DFT results

Cs2CaPuCl6 (Fm-3m) by r2SCAN+U => magnetisation 0.21 T
Pd2Mn2Li8O11 (P1) by r2SCAN+U => magnetisation 0.34 T
PdIrLa4Te2 (P2/m) by r2SCAN+rVV10 => magnetisation 0.012 T, spin polarisation at Fermi level -6 %
Al18Mn2Mg3 (Fd-3m) by r2SCAN => magnetisation 0.12 T, spin polarisation at Fermi level -1 %
MgAmH4 (Cmc2_1) by r2SCAN => magnetisation 1.20 T, spin polarisation at Fermi level 100 %
PuKRbBr6 (P-31c) by r2SCAN+rVV10 => magnetisation 0.13 T
C4H6Cl2CuN2O2 (Pc) by r2SCAN+rVV10 => magnetisation 0.065 T
IrCo2 (Immm) by r2SCAN => magnetisation 1.53 T, spin polarisation at Fermi level -56 %
AlPtSc4 (F-43m) by r2SCAN => magnetisation 0.090 T, spin polarisation at Fermi level 15 %
MnCaRbCl6 (C2) by r2SCAN+U+rVV10 => magnetisation 0.17 T
Ni2U3P4 (C2/m) by r2SCAN => magnetisation 0.47 T, spin polarisation at Fermi level 50 %
AuSr3Ba4 (P4/mmm) by r2SCAN => magnetisation 0.016 T, spin polarisation at Fermi level -2 %
Zn4Rh5Ni (P4/mmm) by r2SCAN => magnetisation 0.22 T, spin polarisation at Fermi level -20 %
CrTl3Se4 (I-43m) by r2SCAN+rVV10 => magnetisation 0.052 T, spin polarisation at Fermi level 100 %
NiAg2BaF6 (P2_1/c) by r2SCAN+U => magnetisation 0.15 T
CdAgSrF6 (C2) by r2SCAN => magnetisation 0.078 T